Compound, Space group, Case, Functional, Remark, Result
Ta₅W₄Al(1 1 0) slab, P4/mmm, t_film = 9.2 Å, GAM, -, work function Φ 4.71 eV
Ti₂NbCo₆Pt₃, Pm, "Pt-site Cu (next to 8 Co, 2 Nb and 2 Ti), on 1 of 6 sublattice sites", r2SCAN, "doubtful: the cells may be in different spin or electronic states, so their differences needn't come from the stated change", substitution energy -0.17 eV
BaAuGe, P63/mmc, "Rb substituting for Ba, 12.5% Rb", r²SCAN+SOC, -, electronic DOS in a window of about ±0.4 eV centered on the Fermi energy 0.646 states/eV per atom
Sr₃YZn₄, P4/mmm, -, r²SCAN+D3(BJ)-ATM, -, electronic DOS in a window of about ±0.2 eV centered on the Fermi energy 0.673 states/eV per atom
Zr2Ti3C5, Immm, "(001) surface, 7.9 Å film", r2SCAN, -, average nearest-neighbor distance 2.177 Å; separation of the film's two opposite outermost atomic planes 6.065 Å; min. internuclear distance 2.161 Å
La₂Ti₂O₇, C2/m, -, r2SCAN, doubtful, directional harmonic mean hole mass ⟨1/mh*⟩⁻¹ 1.615 m0
LaCoAl₆, P4/mmm, "Al-site Ge (5-fold site), on 1 of 24 sublattice sites", r2SCAN, -, substitution energy -0.70 eV
Mo₅Sb₄, I4/m, "Sb-site Sn, on 1 of 12 sublattice sites", r2SCAN, -, electronic DOS in a window of about ±0.4 eV centered on the Fermi energy 0.558 states/eV per atom
CoPTe(0 1 0) slab, P2₁/c, t_film = 8.7 Å, mBEEF, doubtful: it includes the strain energy of another functional's geometry, E_surf 1.03 J m⁻²
Ag₂MoTe₄, P-42m, -, r²SCAN+rVV10, -, volume per atom 31.8 Å3/atom
SnSTe, Imma, -, SCAN+rVV10, doubtful: it includes the strain energy of another functional's geometry, enthalpy of formation -0.25 eV atom⁻¹
Ti2NbMn3, P4/mmm, "neutral Mn vacancy (next to 4 Nb and 4 Ti), 24-atom cell, from the pure elements", SevenNet-l3i5 (machine-learned potential), -, E_form 1.87 eV
Rh₃Al₄, C2/m, -, r2SCAN, -, volume per atom 14.6 Å3/atom
SrTl₃(1 1 1) slab, Pm-3m, t_film = 16.9 Å, vdW-DF3-opt1, "doubtful: the cells may differ in a second way, such as a distortion that only some of them made, so their differences needn't come from the stated change", electronic DOS in a window of about ±0.2 eV centered on the Fermi energy 0.669 states/eV per atom
Pt3Sn, P63/mmc, "(0001) surface, 6.9 Å film", r2SCAN, -, electronic DOS in a window of about ±0.2 eV centered on the Fermi energy 0.904 states/eV per atom
Ti₅PtZn₂(1 0 0) slab, I4/mmm, t_film = 7.6 Å, HISS, -, work function Φ 4.01 eV
FePd₅, -, "thin film exposing the (010) face, slab thickness of about 11 Å", PBEsol, -, total magnetic moment per atom 0.82 μ_B/atom
Ba₂UCuO₆(1 0 0) slab, I4/m, t_film = 8.5 Å, r2SCAN, -, ionization potential 4.61 eV
NaBa2O6At, Fm-3m, -, HSE06, -, calculated Eg 2.89 eV
SrAgZn₂In, Imm2, -, optPBE-vdW, doubtful: it includes the strain energy of another functional's geometry, enthalpy of formation -0.26 eV atom⁻¹
Sr₃Fe₂SnO₉, P-3, "neutral antisite Sn on the Fe sublattice, 45-atom supercell, elemental reference states", HSE06, doubtful: it includes the strain energy of another functional's geometry, E_form -0.72 eV
SrPdCuGe₂, I-4m2, "Ge-site Sn, on 1 of 10 sublattice sites", PBEsol, -, electronic DOS in a window of about ±0.4 eV centered on the Fermi energy 0.438 states/eV per atom
KCrSeTe, R3m, "neutral Se monovacancy, cell size N_atoms = 28", LDA, -, net μ_spin per cell 23 μ_B; highest spin magnetic moment among all atomic sites 3.844 μ_B
Ba₃In₂WO₉, P-3m1, "neutral antisite In on the Ba sublattice (site 2 of 2), cell size N_atoms = 45", r²SCAN+rVV10, -, net μ_spin per cell 1 μ_B; highest spin magnetic moment among all atomic sites 0.198 μ_B
RbNiBr3, P63/mmc, "(10-10) surface, 18.8 Å film", r2SCAN, not the ground state, ionization potential 5.44 eV
Ca₂PtPd₃Ga₄, P-4m2, "neutral antisite Ga on the Pd sublattice (4-fold site), cell size N_atoms = 30", HISS, -, electronic DOS in a window of about ±0.4 eV centered on the Fermi energy 0.382 states/eV per atom
Rh₂ZnGe(1 1 0) slab, Fm-3m, t_film = 6.3 Å, r²SCAN+D3(BJ)-ATM, -, E_surf 1.55 J m⁻²
B20 RuSi, -, "Ru-site Y, on 1 of 16 sublattice sites", LDA, -, calculated energy gap between occupied and unoccupied states 0.000 eV
BaAs₂O₆, C2/c, "As-site Sn (6-fold site), on 1 of 8 sublattice sites", mBEEF, doubtful, net μ_spin per cell 0.406 μ_B; highest spin magnetic moment among all atomic sites 0.079 μ_B
A15 Nb3Al, Pm-3n, "Pb substituting for Al, 1 in 8", optB88-vdW, -, electronic DOS in a window of about ±0.4 eV centered on the Fermi energy 1.238 states/eV per atom
Sr₂SiS₄, P2₁/m, "S-site Se (site 2 of 3), on 1 of 16 sublattice sites", PET-OMat-S (machine-learned potential), -, substitution energy 0.31 eV
InGa4As2Sb3, R3m, "(11-20) surface, 8.5 Å film", PBEsol, -, conduction band minimum below the vacuum level 3.97 eV